DFT results

At the DD-r2SCAN level, the Sr–vacancy complex ($\mathrm{Sr_{Hf}}$–$\mathrm{v_{O}}$) in HfZrO$_4$ (#7) (an ordered alloy, in its lowest form at each charge) (remark: the supercell may bias an open shell's anisotropy; not checked against measurements) shows a slope of defect formation energy vs. (001) biaxial tensile strain, charge state -1, Fermi level at VBM of -153 meV/% and a strain coefficient of the formation energy for uniaxial stress along [100], tension positive, charge state q = -1, E$_F$ = VBM of -35 meV/%.

At the DD-r2SCAN level, Sc on Si's site next to a vacancy of C in 4H-SiC (P63mc) (on the hexagonal site of C and the quasi-cubic site of Si, net spin 0 μB at charge -1 and 1 μB at charge -2) (remark: the spin is unsure; a lower electronic state was found; such values missed their lab check) shows a Franck–Condon relaxation energy in charge state -1 after a vertical transition from charge state -2 of 0.49 eV, a HR factor, q = -1, starting at the q = -2 geometry of 9.9, a ħω_eff, charge state q = -1, along the -1/-2 configuration coordinate of 44 meV, a Franck–Condon relaxation energy in charge state -2 after a vertical transition from charge state -1 of 0.50 eV, a HR factor, q = -2, starting at the q = -1 geometry of 9.7 and a ħω_eff, charge state q = -2, along the -1/-2 configuration coordinate of 46 meV.

According to r2SCAN+rVV10, an unsupported (100) nanosheet comprising 6 cationic layers of orthorhombic Pca21-HfO$_2$ (polar axis c, 1×2 cell, bare, doped with 2 In for Hf and 1 O vacancy per 51 Å² cell, dopants in the middle layers) (remark: not checked against measurements; the doped film is only metastable; includes a rearrangement of a face) has an In solution energy with bixbyite In$_2$O$_3$ as the In source and monoclinic HfO$_2$ as the sink of 0.887 eV per In and an absolute difference in vacuum-level step between the doped and undoped films of 0.38 eV.

At the HISS level, Cu on Al's site in rhombohedral LaAlO3 (R-3c) (net spin 2 μB at charge 0 and 1 μB at charge -1) (remark: such values missed their lab check) shows an emission linewidth at 0 K for electron capture by the 0 charge state of 0.59 eV and a free-to-bound emission linewidth at 0 K (hole capture in charge state -1) of 0.55 eV.

At the DD-PBE0 on HSE06 geometries level, Au at the Ga position in zinc-blende GaP (#216) (charge -1, spin 1/2, about Cs symmetry, nucleus: Ga with 4 P at 2.32 to 2.37 Å, 5.95 Å from the atom with the most spin) (remark: the isotropic part lacks core polarization) shows a Fermi contact term for ⁶⁹Ga of 34.0 MHz and a ⁶⁹Ga anisotropic hyperfine parameter b (A∥ = a + 2b) of 3.96 MHz.

At the HISS level, a Si dangling bond (backed by two Si and one Ge, a model of the Pb1 centre) near the interface of SiO$_2$/Si$_{0.75}$Ge$_{0.25}$(001) strained to Si (1.0 Å into the Si0.75Ge0.25 from interface 1, total charge 0, reaction: Si• + NH3 → Si-NH2 + H) (remark: one path at one site in one model; the bonds that change differ from those named; the released atom ends up bonded, not free; not checked against measurements) shows an E$_{TS}$ − E$_{IS}$ of 1.89 eV.

According to r2SCAN on r2SCAN+rVV10 geometries, an N atom (in C10H24N3W; bonded to C and W, and to 2 Mo of the surface) of reacted W(NtBu)2(NMe2)2 (split into C10H24N3W (on Mo) and C2H6N (on Mo)) on bare Mo(110) (coverage 0.65 per nm²) (remark: other products may be lower) has a ground-state q$_{Bader}$(N) of -1.31 e, an atoms-in-molecules (AIM) charge on N with the core vacancy present and its charge counted of -1.21 e and a gain in QTAIM electron population of the adsorbate due to the core hole (exaggerates the charge transfer) of 0.80.

According to r2SCAN meta-GGA, an In atom (bonded to 6 O; to 5 O without the defect; 2.81 Å from the defect) at an O vacancy holding two H (charge +2; as one H on metal and a hydroxyl; the missing O was bonded to 2 In and 1 Zn; nearest metals In at 1.8 Å, Zn at 2.5 Å, Zn at 2.7 Å, In at 2.8 Å and Zn at 3.2 Å) in amorphous InGaZnO_x (In/Ga/Zn molar ratio 2/1/2) (remark: such values missed their lab check, which had only other elements; a learned potential made the glass; the structure isn't a minimum in HSE06; includes a lasting rearrangement of the glass) has a C_Q(¹¹⁵In) of 320 MHz and a η (EFG) of 0.44.

At the RPBE//rev-vdW-DF2 level, adsorbed SiH$_2$Cl on Me-amd-precovered (3.2 nm⁻²) Co/Si-terminated CoSi(100) (1.56 nm² cell, Me-amd: N,N'-dimethylacetamidinate) (remark: the same calculation in rev-vdW-DF2 missed its lab check on clean surfaces; the layer has a lower arrangement that the search missed; the clean surface's cell may differ in width) shows a change in adsorbate binding energy from the clean surface (positive = weakened, negative = strengthened) of 1.24 eV.

At the RPBE on r2SCAN geometries level, solute Rh atoms in Ta$_4$N$_5$ (#87) (rich limits set by the pure elements or spontaneous vacancies, ignoring other compounds) (remark: not checked against measurements) shows an equilibrium E$_a$ for interstitial diffusion from the ground-state site, Ta-rich of 6.05 eV and an equilibrium E$_a$ for interstitial diffusion from the ground-state site, N-rich of 4.64 eV.

According to DFT (PBEsol), the band of the umbrella of CH3 bonded to Si (3 modes per cell) at the reacting site after the step O-H* + SiMe3(NMe2) → O-SiMe3* + HNMe2 on hydroxylated bixbyite Y2O3(111), with 3.1 bridging OH per nm² (1.9 nm² cell) (remark: such values missed their lab check in r2SCAN+rVV10; the product may have lower forms) has a harmonic band position averaged over modes with intensities as weights of 1198 cm⁻¹.

At the DFT (PBEsol) level, Ta diffusion along the coincidence interface of Mo(110) with β-Si3N4(0001) (matched at 15:2 surface cells, rotated by 19.5°, Si3N4 strained by 3.6% and 1.5%) (remark: the same calculation in r2SCAN missed its lab check; an idealized interface) shows a substitutional tantalum energy relative to the most stable tantalum state there of 0.00 eV, a substitutional tantalum–molybdenum vacancy pair energy relative to the most stable tantalum state there of 0.94 eV and a relative energy of the Ta interstitial or interstitialcy, referenced to the most stable Ta state there of 0.93 eV.

According to HSE06 hybrid DFT, an added O atom (bonded to 1 H at 0.96 Å and 1 Si at 1.68 Å with an angle of 109°; 0.9 Å into the Si from the interface) at a Si dangling bond (backed by three Si, a centre of the Pb family) with added OH (charge 0; 0.7 Å into the Si from the interface) in a stack of Si(001) with an overlayer of Si$_4$O$_5$N$_2$ (remark: one small model of the interface) has a ground-state IAO charge of O of -0.84 e.

At the r2SCAN meta-GGA level, Cr in an interstitial position in zinc-blende BN (in the lowest form on its migration path) (remark: not checked against measurements) shows a defect relaxation volume for q = 0 of 17.2 Å³.

At the ωB97M-V/SMD//B3LYP-D4 level, the second intermediate in the aqueous cleavage of the Ti-N bond of Ti(OH)3-NHTi(OH)3 (a cluster model of the oxidised surface of a nitride of Ti) by H2PO4⁻ (3 further explicit waters, etchant at 1 mol/L, a path on which the metal first binds the new group; at this point: with the bond whole and a new group other than water on the metal) shows a Wiberg bond index (WBI) for the Ti-N bond to the departing group of 0.57, an IAO partial charge of the central Ti of 1.46 e and a partial charge on the leaving nitrogen from intrinsic atomic orbital analysis of -0.90 e.

According to transition-state theory on r2SCAN+rVV10, the reaction O-H* + (O)2Zr(C5H5)(NMe2)* → (O)3Zr(C5H5)* + HNMe2 (later ligand exchange; following O-H* + ZrCp(NMe2)3 → O-Zr(C5H5)(NMe2)2* + HNMe2 and then O-H* + O-Zr(C5H5)(NMe2)2* → (O)2Zr(C5H5)(NMe2)* + HNMe2; the grafted Zr is bonded to three O of the surface) on hydroxylated m-HfO$_2$(001) with 7.6 bridging OH per nm² (1.06 nm² cell) (remark: this method missed its lab check on barriers; a higher saddle may lie on the way; the products lie above the transition state) has a base-10 logarithm of the rate constant in s⁻¹ for crossing the activation barrier at 100 °C of 2.9, a base-10 logarithm of the rate constant in s⁻¹ for crossing the activation barrier at 200 °C of 5.2, a base-10 logarithm of the rate constant in s⁻¹ for crossing the activation barrier at 300 °C of 6.6 and a base-10 logarithm of the rate constant in s⁻¹ for crossing the activation barrier at 400 °C of 7.7.

According to HSE06 hybrid DFT, the As–Cu complex ($\mathrm{As_{Ga}}$–$\mathrm{Cu_{Ga}}$) in zinc-blende GaAs (in its lowest form at each charge) has a (0/-) thermodynamic transition level above the valence band edge of 1.01 eV, a d(E$_T$ − E$_V$)/dp, 0/-1 level of 23 meV/GPa and a pressure coefficient of E$_C$ − ε(0/-1) of 94 meV/GPa.

At the HSE06 on r2SCAN geometries level, an O atom (bonded to 1 In, 2 Ga and 1 Zn; 2.83 Å from the defect) at an O vacancy (charge +2; the missing O was bonded to 1 Ga and 3 Zn; nearest metals Zn at 1.7 Å, Ga at 2.3 Å, Ga at 2.6 Å, Zn at 2.8 Å and Zn at 2.8 Å) in amorphous In-Ga-Zn oxide (In:Ga:Zn = 1:3:6) (remark: such values missed their lab check; a learned potential made the glass; includes a lasting rearrangement of the glass) shows a nuclear quadrupole coupling constant C_Q of ¹⁷O of -2.05 MHz.

At the RPBE on rescaled r2SCAN geometries level, Cl at a vacancy trap on the C sublattice of W$_2$C (#162) (the lowest of the inequivalent C sites, Cl next to 6 W and 7 C, including the vacancy's formation, Cl taken from HCl with release of H2, removed C referred to the pure element) (remark: not checked against measurements) shows a heat of solution without zero-point correction of 5.91 eV and a heat of solution with the ZPE correction calculated in r2SCAN of 5.92 eV.

At the r2SCAN meta-GGA level, a periodically ordered alloy containing 1 Zn_Ru per 16 Ru lattice sites in Ru (#194) (neutral Ru15Zn cell of symmetry P-6m2, in tension along [0001], other stresses relaxed) (remark: run without spin, though a magnetic state lies lower at the highest stress) shows a σ$_{true}$ at 15% tensile strain of 31.2 GPa and a σ$_{true}$ at 17.5% tensile strain of 29.9 GPa.

According to HSE06 ΔSCF on r2SCAN+rVV10 geometries, a C atom (in C4H10In; bonded to 2 H, C and In; one of 2 alike) of the adsorbed product of the step O-H* + InEt3 → O-InEt2* + C2H6 on hydroxyl-terminated wurtzite ZnO(0001) with bridging OH at a surface density of 5.6 nm⁻² (coverage 0.92 per nm²) (remark: its lab check passed, but had no case like this; the slab has an unscreened polarization field; the slab's own field lowers the top's lines by roughly 0.2 eV against the substrate's; the product may have lower forms) has a C 1s core ionization energy (relative to the vacuum level of the surface with no adsorbate, calibrated using one experimental peak) of 287.31 eV.

At the r2SCAN meta-GGA level, an O atom (bonded to 2 In and 1 Ga; 3.04 Å from the defect) at an O vacancy holding two H (charge +2; as one H on metal and a hydroxyl; the missing O was bonded to 2 In and 1 Ga; nearest metals Ga at 1.9 Å, In at 2.7 Å, Ga at 3.0 Å, Ga at 3.2 Å and In at 3.4 Å) in amorphous In-Ga-O with In:Ga = 1:2 (remark: such values missed their lab check; a learned potential made the glass) shows a nuclear quadrupole coupling constant C_Q of ¹⁷O of 5.88 MHz and a η (EFG) of 0.27.

At the ωB97M-V/SMD//B3LYP-D4 level, the first intermediate in the wet F⁻ etch of silicon nitride, cleaving the Si-N bond of the cluster model Si(NH$_2$)$_3$-NH$_2$ in aqueous solution (4 further explicit waters, etchant at 1 mol/L, associative path; at this point: adduct) shows a Wiberg bond index (WBI) for the Si-N bond to the departing group of 0.70, an IAO partial charge of the central Si of 1.75 e, a partial charge on the leaving nitrogen from intrinsic atomic orbital analysis of -1.00 e and a Wiberg bond index (WBI) for the new Si-F bond of 0.42.

At the ωB97M-V/SMD//B3LYP-D4 level, aqueous Si-N bond scission in Si(NHSiH$_3$)(OH)$_2$-NHSiH$_3$ (a cluster representing silicon nitride) by HF in the presence of H$_3$O⁺ (3 further explicit waters, etchant at 1 mol/L, its parts already together, associative path) (remark: this method missed its lab check; no saddle was found, so a constrained structure stands in for it) shows a Gibbs energy ΔG of the Si–N bond-breaking transition state TS3 at 25 °C referenced to infinitely separated reactants of -15.7 kJ/mol.